Calculated properties

* Ag at the coincidence interface between Ru(0001) and bcc Ta(110), one impurity atom per 0.76 nm², near-coincidence match of 6:5 surface cells, in-plane rotation 19.5°, misfit accommodated by straining the tantalum 0.2% and -1.8%: RPBE (remark: not checked against measurements; an idealized interface, with no sites tried inside the Ta) min E$_{seg}$ vs. substitutional solute in bulk Ru (E$_{seg}$ < 0: segregation favored) -0.59 eV
* germanium diffusion in bulk face-centered cubic iridium: DFT (r2SCAN) (remark: this method missed its lab check) relative energy of substitutional Ge, referenced to the most stable Ge state there 0.00 eV, ΔE(Ge_Ir–V_Ir) vs. the lowest-energy Ge configuration there 1.32 eV
* bare Ta(110) surface, C atom (bonded to 3 H and N; one of 2 alike) of intact adsorbed SiMe3(NMe2), surface coverage 0.81 nm⁻²: RPBE ΔSCF on r²SCAN+rVV10 geometries (remark: its lab check passed, but had no case like this) binding energy of the C 1s photoemission line (zero at the Fermi level, calibrated using one measured line) 285.81 eV
* triclinic Ge$_4$SeS$_3$ [#2], I on the S site ($\mathrm{I_{S}}$), ordered alloy, 2i site, 3 Ge neighbors at 2.43 Å on average, most favorable growth conditions for the defect, Δμ_I = -1.06 eV, Δμ_S = -0.6 eV relative to the elements: r²SCAN+rVV10 with HSE06 band edges (remark: not converged with the cell's size; not checked against measurements) defect formation energy of the +1 charge state for E$_F$ at the valence band edge 0.86 eV, energy of defect formation with the Fermi level at the gap centre 1.67 eV
* H/3C-SiC(001)-2×1, reaction H(g) + H* → H2(g) (abstraction by a radical) at a surface Si atom, 1.52 nm² simulation cell: ωB97M-V//r²SCAN+rVV10 (remark: not checked against measurements) reaction energy from separated reactants to separated products -0.74 eV, reaction energy excluding product desorption (separated reactants to adsorbed products) -0.78 eV, energy cost of desorbing the gaseous product from the surface 0.04 eV
* gas-phase abstraction Cu(hfac)(cod) + OH → Cu(cyclo[CH2CH2CHCHCH2CHCHCH])(hfac) + H2O, cod: 1,5-cyclooctadiene, hfac: hexafluoroacetylacetonate: PBE0-D3(BJ)//ωB97X-D3(BJ) (remark: the same calculation in ωB97M-V missed its lab check on activation energies) enthalpy of the doublet transition state relative to the separated reactants at 298 K -67.8 kJ mol⁻¹
* the gas-phase ligand exchange InCl3 + BBr3 → InBrCl2 + BBr2Cl: PW6B95-D3(BJ)//ωB97X-D3(BJ) (remark: not checked against measurements) ΔH$_{TS}$ (298 K, singlet, step 2 of 2, vs. separated reactants) -36.2 kJ mol⁻¹
* BN [F-43m], C on B's site next to Si on B's site, charge 0, Cs symmetry, atom: the defect's Si, with 4 N and 1 C as neighbours: DFT (r2SCAN) single-atom spring constant k$_{max}$ along the stiffest direction with all other atoms clamped 53.4 eV/Å², self-force constant along the middle principal axis with the rest of the lattice frozen 51.8 eV/Å², minimum principal value of the onsite force-constant tensor Φ$_{ii}$ (all other atoms clamped) 37.2 eV/Å²
* the reaction SiHI3* → SiHI2* + I* on Si/Ti-terminated C54-TiSi2(131) (axes a < b < c): RPBE//rev-vdW-DF2 (remark: not checked against measurements) reaction energy E$_{rxn}$, non-interacting separate adsorbates -1.20 eV
* transition state of the gas-phase protolysis Ni(EtCp)2 + HI → Ni(EtCp)I + EtCpH, triplet path; EtCpH: 1-ethylcyclopentadiene: ωB97X-D3(BJ) imaginary frequency ν‡ (absolute value) 1028 1/cm, net Hirshfeld charge on the first reactant moiety 0.30 e, net spin population (α − β) on the first reactant moiety 1.95
* AlN(10$\bar{1}$0) with one NH$_2$ adsorbed at each top-layer Al site and one H at each top-layer N site, surface N atom (bonded to 2 H and Al, and to Si of the adsorbate; 0.1 Å above the adsorbate-free surface's top heavy atom) beside the adsorbed product of the step N-H* + SiCl4 → N-SiCl3* + HCl, surface coverage 1.08 nm⁻²: PBEsol ΔSCF on r²SCAN+rVV10 geometries (remark: its lab check passed, but had no case like this; the product may have lower forms) BE(N 1s) relative to E$_{vac}$ of the surface prior to adsorption (single-line experimental calibration) 402.90 eV, ΔBE(N 1s) vs. the substrate peak 1.96 eV
* interstitially incorporated Ge in amorphous Si$_4$O$_5$N$_2$, charge q = 0, average of all cells: HSE06 on r²SCAN geometries (remark: not checked against measurements; a learned potential made the glass) E$_m$ (10 Å, from lowest-energy site) 3.57 eV
* polar α-In$_2$Se$_3$-type monolayer Al$_2$Se$_3$ covered with a monolayer of GaSe, (1×1)/(1×1) heterostructure, polar layer lattice-matched by strain and polarized away from the GaSe on its six-coordinate side: HSE06-D3(BJ) on r²SCAN+rVV10 geometries (remark: not checked against measurements) ΔV (vacuum above minus vacuum below) -1.968 V
* a-In-Ga-O (cation ratio In:Ga = 2:1), O atom (bonded to 2 In and 2 Ga at 1.88 to 2.41 Å), quenched sample no. 5, free of defects: DFT (r2SCAN) (remark: such values missed their lab check; a learned potential made the glass) ¹⁷O quadrupole coupling constant (C_Q) 2.29 MHz, asymmetry parameter of the nuclear quadrupole interaction 0.89
* GaAl3P4 [P-43m], Re on Ga's site, an ordered alloy, with the pure elements as reservoirs: r²SCAN with HSE06 band edges (remark: not checked against measurements) energy of defect formation with the Fermi level at the gap centre 3.09 eV, thermodynamically stable charge state at E$_F$ = E$_{VBM}$ + E$_g$/2 0.00 e
* amorphous Al2O3 on amorphous InGa3Zn2O8, O atom (bonded to 1 S at 1.67 Å and 2 Al at 1.93 to 1.99 Å; bonded to the added S; 0.1 Å into the amorphous InGa3Zn2O8 from the interface) at an O vacancy with added S (charge +2; 1.4 Å into the amorphous InGa3Zn2O8 from the interface) in a stack: HSE06 ΔSCF (remark: atoms' shifts narrowly missed their lab check; one small model of the interface; includes a wider rearrangement of the stack; an unsure alignment; atoms move off their sites) O 1s BE shift (reference: mean peak position inside the amorphous InGa$_3$Zn$_2$O$_8$, defect absent) 2.04 eV
* sodium-doped HfO$_2$ in the polar Pca2_1 phase, Na on 6.25% of cation sites with compensating V_O on 4.69% of O sites, zero stress, one Hf$_{30}$Na$_2$O$_{61}$ SQS supercell, coherent switching, oxygen moving across the cation planes, Pbcm pathway: DFT-PBEsol (remark: not checked against measurements) activation barrier for ferroelectric switching 176.3 meV per formula unit, E$_{reversed}$ − E$_{initial}$ (dopants fixed in place) 18.0 meV per formula unit, spontaneous polarisation along c, taken as half the switched charge 67.2 μC/cm²
* reaction Ru(cymene)(tmm)* → Ru(cyclo[C(C(CH3)2)CHCHC(CH3)CHCH])(tmm)* + H* on Ru(0001) precovered with 7.5 CO per nm², 1.59 nm² cell, cymene: p-cymene, tmm: trimethylenemethane: harmonic transition-state theory on RPBE//rev-vdW-DF2 (remark: the barrier may be far too high, as the path may not begin at the reactant's lowest pose; may be too fast, as any rise to the separated fragments isn't counted; the reactant is unbound in this method, so this means little) log10 of the forward rate coefficient in s⁻¹ at 200 °C -13.0, log10 of the forward rate coefficient in s⁻¹ at 300 °C -8.5, log10 of the forward rate coefficient in s⁻¹ at 400 °C -5.4
* amorphous InGaZnO4, reaction Ga-O + H2O → Ga-OH + H-O of one molecule with one Ga-O bond, at one 1.91 Å bond picked for a low transition state, with the attacked Ga bonded to 5 O, and the leaving O to 2 Ga and 1 In at angles of 104° and 105° to the bond: transition-state theory on r²SCAN+rVV10 (remark: not checked against measurements; a learned potential made the glass; other bonds change too; may be several orders of magnitude too high; the search is unsure in glasses with a metal; a higher saddle may lie on the way; no tunnelling or back reaction) log10 of the rate in s⁻¹, normalized per bond, at the equilibrium gas loading for 1 bar and 25 °C -2.1
* polar orthorhombic (Pca21) ZrO2 with Be on 3.12% of the cation sites and compensating vacancies on 1.56% of the O sites, (001) film at 0% biaxial strain, one quasi-random Zr31BeO63 cell, uniform polarization reversal with oxygen crossing the cation planes, through Pbcm: DFT (r2SCAN) (remark: not checked against measurements) activation barrier for ferroelectric switching 154.5 meV per formula unit, E$_{reversed}$ − E$_{initial}$ (dopants fixed in place) 15.1 meV per formula unit, spontaneous polarisation along c, taken as half the switched charge 72.5 μC/cm²
* CH$_3$CH* → CH$_2$CH* + H* on Rh(100): r²SCAN+rVV10//rev-vdW-DF2 (remark: not checked against measurements) reaction energy E$_{rxn}$, non-interacting separate adsorbates -0.37 eV
* RhSi [Pnma], Co migration by the vacancy mechanism, on Rh's site, paired with a vacancy of Rh, axes b < a < c, rich limits set by the pure elements or spontaneous vacancies, ignoring other compounds: PBEsol on r²SCAN geometries (remark: the same calculation in r2SCAN missed its lab check; an upper bound; diffusion in real samples may be far faster) activation energy of diffusion with equilibrium vacancies, Rh-rich 5.81 eV, activation energy of diffusion with equilibrium vacancies, Si-rich 4.04 eV
* HfZrO4 [Pc], Cr on Hf's site, polar orthorhombic phase, Hf and Zr in alternate (001) planes, charge 0, spin 1, about C1 symmetry, nucleus: O with 1 Cr at 1.87 Å and 2 Zr at 2.08 to 2.21 Å, 1.87 Å from the atom with the most spin: hybrid DFT (HSE06) ¹⁷O A$_{iso}$ 3.50 MHz, electron–nuclear dipolar coupling constant T for ¹⁷O (A∥ = A$_{iso}$ + 2T) -4.28 MHz, ¹⁷O NQCC -4.27 MHz, nuclear quadrupole coupling asymmetry η 0.73, net unpaired spin inside the atomic Voronoi polyhedron -0.012 electrons, atomic s spin population ρ$_s$ (PAW sphere) -0.001 electrons
* Al4Sb3As [P-43m], C on Sb's site, an ordered alloy: r²SCAN+rVV10 carbon Bader net charge at a total defect charge of -1 -2.90 e
* reaction Ti(N(CH3)2)3Cp(g) + SiCl4(g) → TiSi(s) + 4 C2H4(g) + 3 HCN(g) + 4 HCl(g): r²SCAN+rVV10//rev-vdW-DF2 (remark: this method missed its lab check, putting depositions too far uphill) ΔE$_{rxn}$ (electronic) 12.05 eV, ΔG at 200 °C with each gas at 1 bar 4.53 eV, ΔG at 300 °C with each gas at 1 bar 3.15 eV, ΔG at 400 °C with each gas at 1 bar 1.78 eV
* cubic Zn$_4$SeS$_3$ [#215], Li on the Zn site ($\mathrm{Li_{Zn}}$), alloy with ordered site occupancies: hybrid DFT (HSE06) (remark: this charge state isn't settled) nearest-neighbor Li-S distance (charge state +1) 2.25 Å, magnitude of the Li displacement from its lattice site for defect charge +1 0.51 Å, nearest-neighbor Li-S distance (charge state -1) 2.36 Å, magnitude of the Li displacement from its lattice site for defect charge -1 0.06 Å
* gaseous Si(OMe)3(dmp), name: (3-dimethylaminopropyl)trimethoxysilane: PBE0-D3(BJ)//ωB97X-D3(BJ) (remark: not checked against measurements) IP_vert 7.82 eV, adiabatic IE 7.00 eV
* reaction HfCp(NH)Cl2* → Hf(HCl)CpNCl* on Hf/N-terminated HfN(100): RPBE//rev-vdW-DF2 (remark: no saddle, and the path may rise further; the top lies below the separated reactants or products) top of the proposed energy profile, referenced to the adsorbed reactant 3.10 eV
* the reaction CH3CH2I* → CH3CHI* + H* on Mo(110) precovered with 8.9 Cl per nm², 1.12 nm² cell: r²SCAN+rVV10//rev-vdW-DF2 (remark: the same calculation in rev-vdW-DF2 missed its lab check on clean surfaces' barriers; the layer rearranges into a higher form than its reference, and a lower one may exist; the clean surface's value is doubtful; it binds differently on the clean surface) ΔΔE_TS (covered − clean, each vs. gas phase) 2.71 eV
* α-cristobalite SiO$_2$ (101) with silanol number α$_{OH}$ = 4.9 nm⁻² (single silanols), N atom (in C8H23N4Ta; bonded to 2 C and Ta; accepting an H bond from O; one of 3 alike) of the adsorbed product of the step O-Ta(NMe2)4* + H → O-Ta(NMe2)3(NMeCH2)* + H2 (earlier: Ta(NMe2)5 binds at O-H and loses NMe2 as HNMe2), surface coverage 0.61 nm⁻²: r²SCAN ΔSCF on r²SCAN+rVV10 geometries (remark: its lab check passed, but had no case like this; the product may have lower forms) BE(N 1s) relative to E$_{vac}$ of the surface prior to adsorption (single-line experimental calibration) 403.52 eV
* amorphous In-Ga-Zn-O (In:Ga:Zn = 5:1:6), O atom (bonded to 2 In and 1 Zn at 1.82 to 2.10 Å), quenched sample no. 5, free of defects: HSE06 on r²SCAN geometries (remark: such values missed their lab check; a learned potential made the glass) ¹⁷O quadrupole coupling constant (C_Q) 4.23 MHz
* α-quartz GeO$_2$, Mg on the Ge site ($\mathrm{Mg_{Ge}}$), most stable configuration of each charge state: hybrid DFT (HSE06) (remark: a doubtful state; not checked against measurements) P$_{min}$ (q = 0), lowest principal value of the elastic dipole tensor P$_{ij}$ (P > 0 for expansion) -11.6 eV, second-largest principal component of the elastic dipole tensor for charge state 0 (positive if the defect expands the lattice) -1.6 eV, P$_1$ in the 0 charge state (elastic dipole principal values ordered P$_1$ ≥ P$_2$ ≥ P$_3$, positive for dilatation of the crystal) 11.2 eV